crystal & space group & method & remark & formation energy [eV/atom] \\
\hline
trigonal ZrSiC₂ & P3m1 & rev-vdW-DF2 & doubtful: it includes the strain energy of another functional's geometry & -0.07 \\